DFT results

When BiSb3Se3Te3 (space group R3m) (at 1.5 GPa) is calculated with r2SCAN+D3(BJ), the atomic volume is 29.1 Å3/atom.